First-principles data

Task: estimate the r2SCAN+rVV10 result for BaSr3Sb2O [I4mm].
Answer: bulk modulus 42 GPa

Q: What does r2SCAN+rVV10 give for NaLa2AgSe4 [P2/m]?
A: The electrons per atom (filled shells, Ag 4d) is 9.9, the band centre from the valence band top (filled shells, Ag 4d) is -2.86 eV, the electrons per atom (filled shells, La 5d) is 1.8, the electrons per atom (filled shells, La 4f) is 0.2, the band centre from the valence band top (filled shells, La 4f) is -1.18 eV and the electrons per atom (filled shells, Se 4p) is 4.8.